At the DFT-r2SCAN level, a suspended (100)-oriented film, 0.64 nm in thickness, of TiN (No. 225) (slab of 3 atomic layers, ordered Cl adlayer (5.6 atoms/nm²) on the top surface) shows a relaxed d_1,2 (top layer = 1) of 2.117 Å and a relaxed d_2,3 (top layer = 1) of 2.100 Å.

At the ωB97X-D3(BJ) level, gaseous GaMe(OH)2⁺ (doublet, cation of: dihydroxo(methyl)gallium) shows an energy of zero-point vibrations of 1.622 eV.

At the ωB97X-D3(BJ) level, gaseous Mo(CO)4(NMe3) (name: tetracarbonyl(trimethylamine)molybdenum) shows a minimum Mo–C distance between central atom and ligand of 1.921 Å, a longest center-to-ligand Mo–C distance of 2.039 Å, a d(Mo–N) of 2.313 Å, a smallest C–Mo–C bond angle of 86 °, a largest angle subtended at Mo by two C atoms of 170 ° and a narrowest C–Mo–N angle of 94 °.

According to r2SCAN+rVV10, the removal of one surface atom as AlCl3(g) on α-Al2O3(0001) following HCl adsorption on the bare surface to θ = 5.1 nm⁻² (surface unit cell of 1.37 nm²) (remark: not checked against measurements; an upper bound) has a lowest-energy removal cost among the sites examined, any ligands taken off the surface of 6.21 eV.